| Crystal | Case | Theory | Remark | Result |
|---|---|---|---|---|
| In2O3 (Ia-3) doped with titanium to 9.5×10²⁰ cm⁻³ (3.12% of the indium sites) | uncharged dopants in a regular array, each next to 6 oxygen atoms, r2SCAN lattice as before doping, point symmetry 2 at the dopant, SOC ignored | HSE06 on r²SCAN geometries | this method missed its lab check; another form is close in energy, and other methods may prefer it | calculated band gap change of the undoped host at the same electron concentration in a jellium background -0.108 eV; blue shift of the absorption edge of the undoped host at the same electron concentration in jellium 1.134 eV; electron optical mass in the jellium-doped pure host at equal carrier density 0.368 m_0; bare plasma energy of the jellium-doped host at the same electron density 1.89 eV |
| 4H-SiC (P63mc) doped with 7.6×10²⁰ cm⁻³ Sb (1.56% of the C sublattice) | uncharged dopants in a regular array, each on a hexagonal site next to 4 silicon atoms, r2SCAN lattice as before doping, 3m symmetry at the dopant, SOC ignored | HSE06 on r²SCAN geometries | this method missed its lab check; another form is close in energy, and other methods may prefer it | calculated band gap change of the undoped host at the same electron concentration in a jellium background -0.026 eV; electron optical mass in the jellium-doped pure host at equal carrier density 0.408 m_0; bare plasma energy of the jellium-doped host at the same electron density 1.60 eV |
| Si3Ge in the P-4m2 structure with 2.08% substitution of Ge by Bi (2.5×10²⁰ cm⁻³) | neutral dopants arranged periodically in an ordered alloy, fixed undoped r2SCAN cell, without spin-orbit interaction | TASK on r²SCAN geometries | the same calculation in HSE06 missed its lab check | calculated band gap change of the undoped host at the same electron concentration in a jellium background -0.010 eV |
| InGaZnO4 (R3m) with Ge on 11.1% of the Zn sites (1.4×10²¹ cm⁻³) | crystal with Ga and Zn in separate layers, periodic array of neutral dopants, at the undoped r2SCAN lattice, no spin-orbit coupling | LAK on r²SCAN geometries | the same calculation in HSE06 missed its lab check | calculated band gap change of the undoped host at the same electron concentration in a jellium background 0.033 eV; blue shift of the absorption edge of the undoped host at the same electron concentration in jellium 1.894 eV; electron optical mass in the jellium-doped pure host at equal carrier density 0.623 m_0; bare plasma energy of the jellium-doped host at the same electron density 2.46 eV |
| Te-doped GaN (P63mc, 2.78% of N sites substituted, 1.2×10²¹ cm⁻³) | periodically doped with neutral impurities, r2SCAN cell parameters from before doping, excluding SOC | r2SCAN | the same calculation in HSE06 missed its lab check | calculated band gap change of the undoped host at the same electron concentration in a jellium background -0.023 eV; blue shift of the absorption edge of the undoped host at the same electron concentration in jellium 1.509 eV; electron optical mass in the jellium-doped pure host at equal carrier density 0.462 m_0; bare plasma energy of the jellium-doped host at the same electron density 1.91 eV |
| Ge-site-doped SiGe (F-43m) with 8.7×10²⁰ P atoms per cm³ (3.7% of that sublattice) | neutral dopants arranged periodically in an ordered alloy, fixed undoped r2SCAN cell, without spin-orbit interaction | HSE06 on r²SCAN geometries | this method missed its lab check | calculated band gap change of the undoped host at the same electron concentration in a jellium background -0.036 eV; electron optical mass in the jellium-doped pure host at equal carrier density 0.361 m_0; bare plasma energy of the jellium-doped host at the same electron density 1.82 eV |
| ZnO:Sb (P6_3mc, N_Sb = 5.9×10²⁰ cm⁻³, substitutional on 1.39% of the Zn sublattice) | periodic dopant array, charge state q = 0, cell fixed to the undoped r2SCAN lattice, local symmetry 3m, no SOC | LAK on r²SCAN geometries | the same calculation in HSE06 missed its lab check; another form is close in energy, and other methods may prefer it | calculated band gap change of the undoped host at the same electron concentration in a jellium background -0.004 eV; blue shift of the absorption edge of the undoped host at the same electron concentration in jellium 0.920 eV; electron optical mass in the jellium-doped pure host at equal carrier density 0.398 m_0; bare plasma energy of the jellium-doped host at the same electron density 1.43 eV |
| In-doped ZnO (P63mc, 2.78% of Zn sites substituted, 1.2×10²¹ cm⁻³) | periodically doped with neutral impurities, r2SCAN cell parameters from before doping, excluding SOC | TASK on r²SCAN geometries | the same calculation in HSE06 missed its lab check | calculated band gap change of the undoped host at the same electron concentration in a jellium background -0.068 eV; blue shift of the absorption edge of the undoped host at the same electron concentration in jellium 1.225 eV; electron optical mass in the jellium-doped pure host at equal carrier density 0.458 m_0; bare plasma energy of the jellium-doped host at the same electron density 1.88 eV |
| S-site-doped 2H-WS2 (P63/mmc) with an atomic ratio As/(S + As) of 1.56% (5.7×10²⁰ cm⁻³) | layered bulk, periodic dopants (q = 0), undoped r2SCAN+rVV10 cell, w/o SOC | r²SCAN on r²SCAN+rVV10 geometries | the same calculation in HSE06 missed its lab check | calculated band gap change of the undoped host at the same hole concentration in a jellium background 0.007 eV; hole optical effective mass (undoped host, same hole concentration, jellium background) 0.767 m_0; unscreened plasmon energy of the undoped host at matched hole density in a homogeneous neutralizing background 1.02 eV |
| InGaZnO4 (space group R3m) with 6.25% Sn substitution on the Ga sublattice (7.7×10²⁰ cm⁻³) | layered Ga/Zn ordering, periodically repeated neutral impurities, r2SCAN lattice of the pure host crystal, spin-orbit coupling not included | LAK on r²SCAN geometries | the same calculation in HSE06 missed its lab check | calculated band gap change of the undoped host at the same electron concentration in a jellium background 0.010 eV; blue shift of the absorption edge of the undoped host at the same electron concentration in jellium 0.990 eV; electron optical mass in the jellium-doped pure host at equal carrier density 0.393 m_0; bare plasma energy of the jellium-doped host at the same electron density 1.64 eV |
| 4H polytype of SiC (P6₃mc) with arsenic substituted for 6.25% of its silicon atoms (3.0×10²¹ dopants per cm³) | neutral dopant in a periodic supercell, quasi-cubic site with 4 C neighbors, undoped r2SCAN lattice parameters, 3m site symmetry, without SOC | HSE06 on r²SCAN geometries | this method missed its lab check; another form is close in energy, and other methods may prefer it | calculated band gap change of the undoped host at the same electron concentration in a jellium background -0.092 eV; electron optical mass in the jellium-doped pure host at equal carrier density 0.482 m_0; bare plasma energy of the jellium-doped host at the same electron density 2.94 eV |
| InGaZnO4 (space group R3m) with 6.25% Ta substitution on the In sublattice (7.7×10²⁰ cm⁻³) | layered Ga/Zn ordering, periodically repeated neutral impurities, r2SCAN lattice of the pure host crystal, spin-orbit coupling not included | TASK on r²SCAN geometries | the same calculation in HSE06 missed its lab check | calculated band gap change of the undoped host at the same electron concentration in a jellium background -0.039 eV; blue shift of the absorption edge of the undoped host at the same electron concentration in jellium 1.337 eV; electron optical mass in the jellium-doped pure host at equal carrier density 0.503 m_0; bare plasma energy of the jellium-doped host at the same electron density 2.05 eV |